First-principles data

Calculations on YNi₄Si (Cmmm) with DFT-HSE06 yield an E_form of -0.58 eV per atom. Calculations on SrGaAlTe₂S₂ (Pnc2) with PET-MAD-S 1.6 (machine-learned potential) yield an E_form of -1.21 eV per atom. Calculations on Sc₂SnP (Cmcm) with PET-OMat-S (machine-learned potential) yield an E_form of -1.00 eV per atom. With DFT-r2SCAN, we obtain for LaAuZnSb₂ (P3m1) an E_form of -0.69 eV per atom. Calculations on MoPtNi₂ (I4/mmm) with RPA@r²SCAN yield an E_form of -0.12 eV per atom. Calculations on Al₄InNAs₄ (Imm2) with DFT-r2SCAN yield an E_form of -0.59 eV per atom. With DFT-PBEsol, we obtain for Zr3SnH (Pm-3m) an E_form of -0.54 eV per atom. Calculations on Au₂CdSnS₃Te (Cm) with DFT-HSE06 (remark: doubtful: it includes the strain energy of another functional's geometry) yield an E_form of -0.24 eV per atom. With optB88-vdW, we obtain for ordered Ti₀.₇₅Zr₀.₂₅ (Pmm2) an E_form of 0.05 eV per atom. Calculations on MgCdSeS (I41md) with DFT-PBEsol yield an E_form of -0.92 eV per atom. With AM05, we obtain for Pt₂MgGa (P4/mmm) (remark: doubtful: it includes the strain energy of another functional's geometry) an E_form of -0.68 eV per atom. With r²SCAN+D3(BJ)-ATM, we obtain for ordered In₀.₂Ga₀.₈As (Imm2) an E_form of -0.42 eV per atom. Calculations on Pb₅HgS₆ (P3̄m1) with SevenNet-l3i5 (machine-learned potential) yield an E_form of -0.44 eV per atom. Calculations on Hf₃Ru₂Ni (P4/mmm) with SCAN+rVV10 (remark: doubtful: it includes the strain energy of another functional's geometry) yield an E_form of -0.75 eV per atom. With r²SCAN+rVV10, we obtain for TaZr₂S₆ (P3̄m1) an E_form of -1.63 eV per atom. With PET-OMAD-S (machine-learned potential), we obtain for LiZrRuBi (F4̄3m) an E_form of -0.38 eV per atom. Calculations on TbAgTe₂ (P4̄2₁m) with MACE-MPA-0+D3(BJ) (machine-learned potential) yield an E_form of -0.92 eV per atom. Calculations on Nb₃Cr (Immm) with MACE-MPA-0 (machine-learned potential) yield an E_form of 0.06 eV per atom. With DFT-PBEsol, we obtain for Zn₃Sc₂Os (P4/mmm) an E_form of -0.29 eV per atom. Calculations on Zr₃CuPtNiAl₃ (P6̄) with SCAN+rVV10 (remark: doubtful: it includes the strain energy of another functional's geometry) yield an E_form of -0.89 eV per atom. With DFT-r2SCAN, we obtain for Si2Sb2Te3Se3 (P1) (remark: doubtful: it includes the strain energy of another functional's geometry) an E_form of -0.26 eV per atom. Calculations on MnAl₂Si (P6₃/mmc) with DFT-PBEsol yield an E_form of -0.33 eV per atom. With DFT-PBEsol, we obtain for La₂TaVO₈ (I4̄m2) an E_form of -3.17 eV per atom. With DFT-PBEsol, we obtain for InAlBAs₃ (Cm) an E_form of -0.07 eV per atom.